In2GaAlP4 in Cm, (100)-plane biaxial strain: -3.6%, cell clamped out of plane / PBEsol (remark: without LO-TO splitting) / highest Γ-point phonon frequency 455 1/cm